Cu6MgAl in Fm-3m was studied in r²SCAN+D3(BJ)-ATM+SOC, where its DOS near E_F (about ±0.2 eV) equals 0.287 states/eV per atom. Within DFT (r2SCAN), orthorhombic VGa in Cmcm (+0.75% biaxial strain in the (001) plane) is found to have a DOS near E_F (about ±0.2 eV) of 0.488 states/eV per atom, a mean magnitude of the group velocity on the Fermi surface of 2.967 10⁵ m/s, a total energy per atom referenced to zero strain of 1.067 meV/atom and a mean in-plane stress σ_∥ (positive = tensile) of 1.574 GPa.